First-principles data

oxygen vacancy in amorphous InGaZnO4 (cooling rate 270 K/ps), N = 168 atoms, sample 8 by HISS + transition-state theory with r2SCAN prefactors (remark: a learned potential made the glass; not checked against measurements; corrected for the glass's own relaxation) -> log10 D (cm²/s) at 100 °C, q = +2 -17.9, log10 D (cm²/s) at 200 °C, q = +2 -14.5, log10 D (cm²/s) at 300 °C, q = +2 -12.2, log10 D (cm²/s) at 400 °C, q = +2 -10.7